Computed values

ordered Sn0.625Si0.375 in Cm, [010], [001] shear strain component = +0.75% | optB88-vdW | theoretical E_gap: 0.00 eV
scandium bismuth iron oxide (ScBi2FeO6) in R3, +1% isotropic strain within the (0001) plane | DFT (PBEsol) | unit-cell parameter a: 5.700 Å | length of lattice vector c: 13.95 Å | mass density: 7.802 g/cm^3 | ⟨dNN⟩: 2.065 Å | minimum first-shell coordination distance d_min of O: 1.962 Å | maximum distance from O to its first-shell neighbors: 2.512 Å
ordered ZnSe0.25S0.75 in P-43m, under 15 GPa pressure | rSCAN | theoretical E_gap: 2.75 eV
tin zirconium vanadium carbide (Sn3ZrV2C5) in P6_3/mmc | DFT (PBE) | unit-cell parameter a: 3.330 Å | length of lattice vector c: 37.79 Å
ordered In0.75Ga0.25Se in I-42m, -0.5% isotropic strain within the (001) plane | DFT-LDA | wavenumber of the lowest-lying optical phonon at the Brillouin zone centre (negative if imaginary): -34.30 1/cm
NiRu3GeSi3 in Pm | DFT-LDA (remark: doubtful: it includes the strain energy of another functional's geometry) | formation energy per atom: -0.52 eV/atom
TiSiC2 in P63mc | DFT (PBEsol) | unit-cell parameter a: 3.226 Å | length of lattice vector c: 10.29 Å | mass density: 3.580 g/cm^3 | ⟨dNN⟩: 1.916 Å
EuY2ReC7 in Cmcm | PBE+U | largest single-site spin moment (m_max): 6.760 μ_B